compound	symmetry	system	functional	substitution energy [eV]
intermetallic Ca₂LaAl₉	R3̄m	La-site Ba, 1 in 4	r2SCAN	1.08